Relaxed structures from a DFT study of Fe on Ga's site at the Sb core of the 90° Shockley partial in GaSb (F-43m)

They can include metastable forms and reference structures, such as a clean host or a free molecule. Learned potentials proposed many of the starting structures, and made any amorphous part.

The defect in the dipole's cell (FeGa287Sb288, net moment 5 μB), relaxed in r2SCAN:
576
Lattice="21.2393 -21.3152 0.0118 23.7565 21.3152 -0.032 0 0 17.3492" pbc="T T T"
Sb 22.12 -18.207 0.012
Ga 24.596 -17.309 0.011
Sb 24.49 -14.652 0.008
Sb 16.975 -14.637 0.01
Ga 19.485 -13.749 0.013
Ga 26.956 -13.718 0.002
Sb 11.882 -11.095 0.021
Sb 19.445 -11.087 0.009
Sb 26.923 -11.077 -0.001
Ga 21.955 -10.206 0.006
Sb 21.987 -7.546 0.007
Ga 24.495 -6.655 0.003
Ga 31.93 -6.713 0.017
Ga 9.304 -6.619 0.017
Ga 16.984 -6.645 0.001
Sb 31.966 -4.059 0.01
Sb 9.213 -3.955 0.018
Sb 24.612 -3.995 0.001
Ga 4.147 -3.101 0.017
Ga 19.656 -3.107 0
Ga 27.123 -3.099 -0.009
Sb 20.011 -0.46 0.001
Ga 1.228 0.45 0.035
Sb 22.853 3.104 -0.003
Sb 38.35 3.063 0.005
Sb 15.517 3.234 -0.003
Ga 25.377 4.011 -0.004
Ga 40.847 4.019 -0.01
Ga 17.995 4.055 0
Sb 33.097 6.604 0.023
Sb 18.065 6.687 0.004
Sb 25.499 6.668 -0.002
Ga 28.021 7.548 0.002
Ga 35.628 7.524 -0.006
Ga 20.549 7.564 -0.003
Sb 13.126 10.183 -0.017
Sb 20.574 10.211 0.001
Sb 28.062 10.212 -0.002
Ga 15.61 11.043 0.027
Ga 23.06 11.109 -0.008
Ga 30.58 11.099 0.012
Sb 23.022 13.764 -0.01
Sb 30.555 13.768 -0.004
Ga 18.056 14.575 -0.016
Ga 25.514 14.657 -0.012
Sb 25.408 17.314 -0.019
Ga 20.401 18.183 -0.018
Sb 3.771 -0.446 0.099
Ga 8.599 0.43 0.077
Ga 33.073 3.909 0.068
Sb 15.588 13.678 0.073
Ga 34.464 -3.264 0.186
Ga 14.948 0.675 0.34
Sb 34.986 -0.684 0.695
Ga 12.659 0.662 1.337
Sb 37.623 -0.657 1.919
Sb 13.229 -3.859 2.002
Sb 11.878 3.154 2.022
Sb 30.627 -11.099 2.143
Ga 13.175 -6.548 2.095
Ga 15.858 -3.044 2.142
Sb 31.104 -0.5 2.119
Ga 26.279 0.46 2.092
Ga 42.511 0.472 2.139
Ga 7.031 4.054 2.12
Ga 14.287 4.147 2.131
Ga 9.417 7.59 2.095
Sb 21.651 17.288 2.149
Ga 24.12 18.195 2.147
Sb 18.388 -18.192 2.178
Ga 20.879 -17.293 2.182
Sb 20.753 -14.641 2.177
Sb 28.19 -14.623 2.152
Ga 15.658 -13.794 2.18
Ga 23.247 -13.756 2.173
Sb 15.652 -11.106 2.171
Sb 23.203 -11.101 2.171
Ga 33.127 -10.29 2.16
Ga 10.623 -10.161 2.193
Ga 18.177 -10.207 2.181
Ga 25.692 -10.204 2.17
Sb 33.117 -7.665 2.171
Sb 25.717 -7.552 2.17
Sb 10.636 -7.464 2.18
Sb 18.214 -7.534 2.186
Ga 20.743 -6.657 2.177
Ga 28.211 -6.675 2.158
Sb 5.455 -3.967 2.195
Sb 20.866 -3.994 2.183
Sb 28.303 -4.019 2.161
Ga 38.002 -3.273 2.168
Ga 30.798 -3.159 2.182
Ga 23.393 -3.093 2.167
Ga 7.963 -3.02 2.231
Sb 16.412 -0.429 2.243
Sb 23.728 -0.444 2.15
Ga 18.904 0.446 2.202
Ga 5.083 0.457 2.25
Sb 4.595 3.1 2.169
Sb 19.148 3.102 2.172
Sb 26.636 3.106 2.151
Ga 36.934 3.86 2.167
Ga 21.643 4.001 2.169
Ga 29.207 3.966 2.159
Sb 29.295 6.642 2.162
Sb 36.885 6.569 2.156
Sb 21.762 6.656 2.166
Sb 14.351 6.757 2.166
Ga 31.84 7.505 2.205
Ga 16.846 7.558 2.174
Ga 24.259 7.562 2.166
Sb 16.856 10.189 2.19
Sb 24.303 10.222 2.165
Sb 31.868 10.201 2.178
Ga 19.331 11.087 2.171
Ga 26.808 11.116 2.165
Sb 19.291 13.733 2.17
Sb 26.786 13.779 2.161
Ga 21.764 14.636 2.16
Ga 29.295 14.684 2.167
Sb 23.773 20.853 2.159
Ga 35.59 -6.818 2.279
Sb 34.288 3.009 2.291
Sb 35.559 -4.187 2.375
Sb 7.674 -0.357 2.414
Ga 33.549 0.443 2.61
Sb 12.669 -0.379 3.87
Ga 12.08 -2.974 4.226
Sb 41.226 -0.464 4.245
Ga 29.873 0.446 4.24
Ga 38.652 0.451 4.202
Ga 10.672 4.106 4.221
Sb 10.655 6.734 4.249
Sb 22.129 -18.203 4.349
Sb 16.971 -14.651 4.342
Sb 24.482 -14.656 4.343
Ga 19.483 -13.761 4.343
Ga 26.96 -13.767 4.336
Sb 19.448 -11.1 4.342
Sb 26.908 -11.122 4.335
Ga 29.39 -10.254 4.319
Ga 14.395 -10.158 4.329
Ga 21.957 -10.216 4.339
Sb 21.99 -7.557 4.339
Sb 29.38 -7.622 4.329
Sb 14.413 -7.464 4.303
Ga 31.878 -6.849 4.334
Ga 24.492 -6.657 4.335
Sb 31.88 -4.233 4.328
Sb 24.61 -4.001 4.331
Ga 19.622 -3.085 4.348
Ga 27.114 -3.108 4.326
Sb 27.384 -0.454 4.302
Ga 1.248 0.459 4.328
Sb 15.435 3.102 4.276
Sb 22.868 3.105 4.333
Sb 38.319 3.096 4.32
Sb 8.206 3.227 4.323
Ga 17.922 3.982 4.334
Ga 25.394 4.007 4.323
Ga 40.843 4.005 4.307
Sb 18.035 6.635 4.341
Sb 25.515 6.671 4.327
Ga 20.523 7.531 4.334
Ga 35.629 7.509 4.335
Ga 13.128 7.596 4.335
Ga 28.038 7.561 4.326
Sb 13.12 10.218 4.34
Sb 20.561 10.183 4.333
Sb 28.088 10.235 4.327
Ga 23.045 11.092 4.334
Ga 30.611 11.145 4.337
Sb 23.01 13.748 4.33
Sb 30.62 13.834 4.328
Ga 18.055 14.595 4.348
Ga 25.5 14.642 4.326
Sb 25.384 17.297 4.318
Ga 20.409 18.199 4.314
Ga 24.605 -17.304 4.351
Sb 11.883 -11.106 4.354
Ga 16.96 -6.607 4.353
Ga 9.388 -6.498 4.358
Sb 39.216 -4.072 4.362
Sb 17.048 -3.934 4.362
Sb 9.413 -3.787 4.359
Ga 4.113 -3.116 4.351
Sb 3.756 -0.457 4.351
Sb 19.99 -0.439 4.423
Ga 15.153 0.43 4.391
Ga 22.539 0.454 4.358
Sb 30.435 3.062 4.356
Sb 33.092 6.594 4.406
Ga 15.62 11.03 4.366
Sb 15.606 13.656 4.409
Ga 34.29 -3.291 4.542
Ga 33.056 3.898 4.466
Ga 8.789 0.66 4.689
Sb 33.801 -0.696 5.066
Ga 11.071 0.65 5.693
Sb 31.15 -0.673 6.261
Sb 37.664 -0.505 6.434
Ga 42.492 0.456 6.419
Sb 11.819 3.139 6.369
Ga 9.428 7.574 6.439
Sb 18.361 -18.204 6.513
Ga 20.859 -17.308 6.516
Sb 20.74 -14.651 6.517
Sb 28.189 -14.614 6.52
Ga 23.237 -13.768 6.514
Ga 15.705 -13.742 6.51
Sb 15.675 -11.071 6.494
Sb 23.191 -11.112 6.512
Sb 30.631 -11.104 6.487
Ga 33.118 -10.254 6.519
Ga 10.623 -10.167 6.523
Ga 18.198 -10.196 6.508
Ga 25.681 -10.221 6.502
Sb 25.697 -7.572 6.506
Sb 33.11 -7.629 6.525
Sb 10.635 -7.471 6.522
Sb 18.232 -7.534 6.503
Ga 20.757 -6.657 6.506
Ga 28.191 -6.713 6.502
Ga 13.17 -6.552 6.492
Sb 28.253 -4.069 6.503
Sb 5.428 -4.003 6.509
Sb 20.88 -4 6.501
Sb 13.217 -3.861 6.481
Ga 30.743 -3.274 6.48
Ga 37.96 -3.171 6.51
Ga 23.406 -3.099 6.502
Ga 7.923 -3.049 6.507
Sb 23.753 -0.452 6.515
Ga 26.26 0.478 6.493
Sb 4.596 3.114 6.509
Sb 19.124 3.091 6.507
Sb 26.617 3.121 6.503
Ga 14.303 4.004 6.462
Ga 21.635 3.987 6.498
Ga 29.168 4.004 6.496
Ga 37.04 3.989 6.527
Ga 7.042 4.067 6.519
Sb 21.756 6.648 6.501
Sb 14.329 6.654 6.484
Sb 29.28 6.668 6.505
Sb 36.951 6.658 6.502
Ga 16.816 7.522 6.51
Ga 24.259 7.546 6.496
Ga 31.817 7.545 6.541
Sb 16.844 10.163 6.531
Sb 24.3 10.206 6.499
Sb 31.86 10.226 6.515
Ga 19.325 11.057 6.503
Ga 26.805 11.096 6.497
Sb 19.298 13.702 6.501
Sb 26.775 13.758 6.492
Ga 21.761 14.642 6.497
Ga 29.28 14.654 6.491
Sb 21.655 17.301 6.488
Ga 24.126 18.206 6.487
Sb 23.8 20.869 6.463
Ga 35.596 -6.806 6.581
Sb 35.565 -4.175 6.65
Ga 15.811 -3.005 6.554
Sb 7.335 -0.434 6.612
Ga 4.855 0.452 6.557
Ga 18.675 0.45 6.582
Sb 34.52 3.062 6.636
Sb 16.072 -0.345 6.738
Ga 35.237 0.489 6.946
Sb 11.071 -0.412 8.202
Ga 30.136 0.449 8.541
Sb 14.446 -7.515 8.639
Ga 11.712 -3.004 8.552
Sb 27.551 -0.457 8.595
Sb 41.385 -0.467 8.626
Ga 38.902 0.435 8.554
Sb 30.472 3.092 8.637
Ga 10.686 4.086 8.557
Sb 10.646 6.713 8.607
Sb 22.12 -18.207 8.687
Ga 24.596 -17.309 8.685
Sb 24.489 -14.652 8.682
Sb 16.975 -14.637 8.685
Ga 19.485 -13.749 8.687
Ga 26.956 -13.718 8.676
Sb 11.882 -11.095 8.695
Sb 19.445 -11.087 8.684
Sb 26.922 -11.077 8.674
Ga 14.406 -10.193 8.668
Ga 21.955 -10.206 8.68
Ga 29.414 -10.207 8.657
Sb 29.43 -7.562 8.672
Sb 21.987 -7.546 8.682
Ga 24.495 -6.655 8.677
Ga 31.926 -6.71 8.69
Ga 9.304 -6.62 8.691
Ga 16.984 -6.645 8.675
Sb 31.963 -4.056 8.693
Sb 39.205 -4.102 8.655
Sb 9.213 -3.955 8.693
Sb 17.105 -3.984 8.669
Sb 24.611 -3.995 8.677
Ga 4.147 -3.102 8.692
Ga 19.656 -3.107 8.675
Ga 27.122 -3.098 8.668
Sb 20.011 -0.46 8.676
Ga 1.228 0.45 8.709
Ga 22.524 0.457 8.659
Sb 8.268 3.107 8.658
Sb 22.853 3.104 8.672
Sb 38.35 3.063 8.68
Sb 15.517 3.233 8.673
Ga 33.073 3.91 8.744
Ga 25.377 4.011 8.671
Ga 40.847 4.018 8.665
Ga 17.995 4.054 8.676
Sb 33.098 6.604 8.698
Sb 18.065 6.687 8.68
Sb 25.499 6.668 8.672
Ga 28.021 7.548 8.676
Ga 35.628 7.524 8.669
Ga 13.129 7.555 8.65
Ga 20.549 7.564 8.672
Sb 13.125 10.183 8.656
Sb 20.574 10.21 8.677
Sb 28.063 10.211 8.673
Ga 15.609 11.043 8.698
Ga 23.06 11.108 8.667
Ga 30.58 11.098 8.687
Sb 15.583 13.678 8.741
Sb 23.022 13.764 8.665
Sb 30.555 13.768 8.67
Ga 18.053 14.574 8.661
Ga 25.514 14.657 8.663
Sb 25.408 17.314 8.656
Ga 20.401 18.182 8.659
Sb 3.77 -0.447 8.774
Ga 8.599 0.429 8.752
Ga 34.462 -3.266 8.865
Ga 14.948 0.674 9.015
Sb 34.984 -0.686 9.37
Ga 12.659 0.661 10.013
Sb 37.622 -0.658 10.593
Sb 13.229 -3.859 10.677
Sb 11.877 3.153 10.697
Sb 28.19 -14.622 10.827
Ga 23.246 -13.757 10.848
Sb 15.652 -11.106 10.846
Sb 23.201 -11.102 10.845
Sb 30.629 -11.095 10.821
Ga 33.127 -10.273 10.83
Ga 25.69 -10.205 10.846
Sb 25.714 -7.554 10.845
Ga 28.209 -6.679 10.843
Ga 13.175 -6.548 10.769
Sb 28.303 -4.022 10.837
Ga 37.998 -3.275 10.844
Ga 23.393 -3.094 10.843
Ga 15.858 -3.045 10.816
Sb 31.105 -0.497 10.794
Sb 23.729 -0.445 10.825
Ga 26.279 0.46 10.768
Ga 42.511 0.472 10.814
Sb 4.595 3.101 10.843
Sb 19.148 3.102 10.847
Sb 26.635 3.106 10.827
Ga 36.935 3.86 10.842
Ga 21.643 4.001 10.844
Ga 29.206 3.967 10.835
Ga 7.031 4.054 10.795
Ga 14.287 4.146 10.807
Sb 29.295 6.642 10.837
Sb 36.885 6.57 10.831
Sb 21.762 6.656 10.841
Sb 14.351 6.756 10.843
Ga 9.417 7.591 10.771
Ga 16.845 7.561 10.849
Ga 24.259 7.562 10.841
Sb 24.303 10.221 10.84
Ga 19.328 11.086 10.845
Ga 26.808 11.116 10.839
Sb 19.289 13.732 10.845
Sb 26.787 13.779 10.835
Ga 21.762 14.636 10.836
Ga 29.295 14.683 10.842
Sb 21.652 17.288 10.825
Ga 24.12 18.195 10.822
Sb 23.773 20.854 10.834
Sb 18.388 -18.192 10.853
Ga 20.879 -17.293 10.857
Sb 20.753 -14.641 10.852
Ga 15.658 -13.794 10.854
Ga 10.623 -10.161 10.868
Ga 18.177 -10.207 10.855
Sb 33.086 -7.643 10.867
Sb 10.635 -7.464 10.855
Sb 18.212 -7.534 10.861
Ga 35.576 -6.826 10.947
Ga 20.741 -6.658 10.852
Sb 5.456 -3.968 10.87
Sb 20.866 -3.995 10.858
Ga 30.797 -3.155 10.867
Ga 7.964 -3.021 10.905
Sb 16.413 -0.43 10.918
Ga 18.904 0.446 10.877
Ga 5.083 0.458 10.924
Ga 31.84 7.506 10.88
Sb 16.853 10.193 10.864
Sb 31.868 10.201 10.853
Sb 34.288 3.008 10.966
Sb 35.555 -4.194 11.052
Sb 7.674 -0.358 11.089
Ga 33.551 0.442 11.287
Sb 12.669 -0.38 12.545
Ga 12.08 -2.974 12.9
Sb 41.226 -0.464 12.919
Ga 29.872 0.446 12.915
Ga 38.651 0.451 12.876
Ga 10.672 4.107 12.895
Sb 10.655 6.737 12.924
Sb 22.13 -18.201 13.024
Ga 24.607 -17.302 13.025
Sb 16.97 -14.651 13.017
Sb 24.485 -14.652 13.017
Ga 19.483 -13.761 13.018
Ga 26.965 -13.764 13.01
Sb 11.882 -11.106 13.029
Sb 19.447 -11.1 13.016
Sb 26.909 -11.117 13.01
Ga 14.394 -10.158 13.004
Ga 21.956 -10.216 13.014
Ga 29.39 -10.235 12.994
Sb 21.988 -7.557 13.014
Sb 29.426 -7.597 13.003
Sb 14.411 -7.464 12.977
Fe 31.895 -6.855 13.017
Ga 24.491 -6.659 13.011
Ga 16.959 -6.607 13.027
Ga 9.388 -6.498 13.032
Sb 31.869 -4.285 12.994
Sb 39.215 -4.074 13.036
Sb 24.611 -4.003 13.006
Sb 17.047 -3.935 13.037
Sb 9.413 -3.788 13.034
Ga 4.114 -3.116 13.026
Ga 19.622 -3.085 13.023
Ga 27.116 -3.111 13.002
Sb 3.756 -0.457 13.026
Sb 27.384 -0.456 12.977
Ga 1.249 0.461 13.002
Ga 22.54 0.454 13.033
Sb 15.436 3.1 12.951
Sb 22.868 3.105 13.008
Sb 30.434 3.062 13.032
Sb 38.319 3.095 12.995
Sb 8.206 3.228 12.998
Ga 17.922 3.983 13.009
Ga 25.394 4.007 12.998
Ga 40.843 4.004 12.982
Sb 18.034 6.637 13.015
Sb 25.514 6.671 13.002
Ga 20.522 7.532 13.008
Ga 35.629 7.508 13.01
Ga 13.127 7.603 13.008
Ga 28.038 7.562 13.001
Sb 13.114 10.227 13.013
Sb 20.559 10.184 13.008
Sb 28.088 10.235 13.002
Ga 15.616 11.034 13.041
Ga 23.044 11.092 13.008
Ga 30.611 11.145 13.011
Sb 23.011 13.748 13.004
Sb 30.621 13.834 13.003
Ga 18.048 14.594 13.022
Ga 25.501 14.642 13
Sb 25.386 17.297 12.993
Ga 20.408 18.2 12.988
Sb 19.991 -0.439 13.097
Ga 15.154 0.428 13.066
Ga 33.056 3.898 13.14
Sb 33.091 6.594 13.08
Sb 15.595 13.66 13.083
Ga 34.272 -3.302 13.215
Ga 8.789 0.66 13.363
Sb 33.8 -0.704 13.741
Ga 11.072 0.65 14.367
Sb 31.151 -0.677 14.933
Sb 11.819 3.14 15.044
Ga 30.748 -3.281 15.142
Sb 37.664 -0.507 15.108
Ga 42.492 0.456 15.094
Ga 14.303 4.004 15.135
Ga 9.429 7.578 15.113
Sb 23.8 20.869 15.137
Sb 18.361 -18.205 15.187
Ga 20.859 -17.308 15.191
Sb 20.74 -14.652 15.191
Sb 28.19 -14.613 15.195
Ga 23.237 -13.769 15.189
Ga 15.704 -13.743 15.185
Sb 15.675 -11.072 15.169
Sb 23.189 -11.113 15.187
Sb 30.634 -11.099 15.157
Ga 10.623 -10.167 15.197
Ga 18.197 -10.197 15.183
Ga 25.678 -10.223 15.177
Ga 33.12 -10.239 15.197
Sb 25.695 -7.574 15.181
Sb 33.093 -7.608 15.18
Sb 10.634 -7.471 15.197
Sb 18.231 -7.534 15.178
Ga 20.755 -6.657 15.181
Ga 28.191 -6.719 15.166
Ga 13.17 -6.552 15.167
Sb 28.256 -4.075 15.175
Sb 5.429 -4.003 15.184
Sb 20.88 -4 15.176
Sb 13.217 -3.861 15.156
Ga 37.956 -3.173 15.182
Ga 23.406 -3.1 15.176
Ga 7.924 -3.049 15.181
Ga 15.811 -3.005 15.229
Sb 23.753 -0.453 15.19
Ga 4.855 0.453 15.232
Ga 26.26 0.478 15.167
Sb 4.596 3.114 15.184
Sb 19.124 3.091 15.181
Sb 26.616 3.121 15.178
Ga 21.635 3.987 15.172
Ga 29.167 4.005 15.171
Ga 37.038 3.987 15.201
Ga 7.043 4.067 15.194
Sb 21.756 6.648 15.176
Sb 14.329 6.654 15.156
Sb 29.28 6.669 15.18
Sb 36.95 6.656 15.177
Ga 16.815 7.525 15.184
Ga 24.258 7.547 15.171
Ga 31.817 7.545 15.216
Sb 16.841 10.166 15.206
Sb 24.3 10.206 15.173
Sb 31.86 10.226 15.19
Ga 19.323 11.057 15.177
Ga 26.805 11.096 15.171
Sb 19.298 13.703 15.174
Sb 26.775 13.758 15.167
Ga 21.761 14.643 15.17
Ga 29.28 14.654 15.165
Sb 21.655 17.301 15.162
Ga 24.127 18.207 15.161
Ga 35.589 -6.814 15.266
Sb 35.561 -4.181 15.321
Sb 7.335 -0.433 15.287
Ga 18.676 0.45 15.256
Sb 34.519 3.058 15.309
Sb 16.073 -0.346 15.413
Ga 35.237 0.485 15.619
Sb 11.071 -0.411 16.876
Ga 11.712 -3.003 17.227
Ga 30.136 0.447 17.215
Ga 38.902 0.435 17.228
Ga 10.686 4.087 17.231
Ga 14.406 -10.193 17.343
Ga 29.415 -10.207 17.326
Sb 29.432 -7.562 17.34
Sb 14.445 -7.515 17.314
Sb 39.205 -4.101 17.328
Sb 17.105 -3.984 17.344
Sb 27.551 -0.458 17.269
Sb 41.385 -0.467 17.3
Ga 22.524 0.457 17.332
Sb 8.269 3.108 17.332
Sb 30.472 3.09 17.31
Sb 10.647 6.714 17.281
Ga 13.13 7.555 17.319
